{"compound": "double perovskite La2ZnRhO6 (0 1 0) surface", "system": "slab thickness = 11.3 Å", "method": "PBEsol+DMFT", "theoretical band gap [eV]": 0.00}
{"compound": "ordered Mg0.25Cd0.75Te0.25Se0.75", "space_group": "R3m", "method": "DFT (PBEsol)", "theoretical band gap [eV]": 0.85}
{"compound": "Ta2RuN3", "space_group": "P-62m", "system": "(10-10) surface, 17.7 Å film", "method": "HSE12", "theoretical band gap [eV]": 0.00}
{"compound": "BaPdO3", "space_group": "P63mc", "system": "(10-10) surface, 9.8 Å film", "method": "HSE06 hybrid DFT", "theoretical band gap [eV]": 3.30}